DFT results

According to PBE+D3(BJ), arsenic incorporated on the sulfur sublattice (site 3 of 3) in HfZrS3Te (P3m1) (with 16.7% arsenic) has a lattice parameter a of 3.642 Å, a lattice parameter c of 11.94 Å, an average bond length at the dopant site (3 nearest neighbors) of 2.746 Å and a per-atom volume change ΔV/V0 of -1.891 %. At the PBE+D3(BJ) level, a two-dimensional crystal of 3R-moly disulfide (R3m) (1-layer-thick film) shows a ΔHf of -0.9 eV per atom. According to r²SCAN+rVV10, the (010) surface of wolframite InTaO4 (P2/c) (11.6 Å film) has a surface energy γ of 1.2 J m-2. At the PBE level, cobalt metal(110) surface (Fm-3m) (7.5 Å slab) shows a mean density of states in a window of roughly ±0.2 eV centred on EF of 1.131 states/eV per atom, a spin polarisation near the Fermi level of -73.89 % and a largest local magnetic moment (spin contribution) of 1.835 μB.